First-principles data

crystal & space group & case & theory & electronic density of states near the Fermi level (within about 0.4 eV) [states/eV per atom] \\
\hline
D019 MoIr₃ & - & rhodium substitutional on molybdenum, 1 out of 6 & PBEsol+SOC & 0.777 \\
ordered Sn₀.₄Si₀.₂Ge₀.₄ & Cm & - & HISS & 0.014 \\